Within ωB97M-V//r²SCAN+rVV10, the reaction N-H* + SiHCl3 → N-SiHCl2* + HCl on amorphous Si3N4 with 4.3 NH2 and 4.3 NH per 100 Å² of surface (1.16 nm² cell) (remark: r2SCAN+rVV10 missed its lab check on barriers; a lower path may exist; an adduct forms first, over the path's highest saddle; its edge-sharing tetrahedra may be unusually reactive; one patch of a glass that a learned potential made; the slab has a lower form) is found to have a transition-state energy (relative to the separated reactants, after an earlier step) of -0.33 eV and a transition-state energy of an earlier step on adsorption (relative to the separated reactants) of -0.27 eV.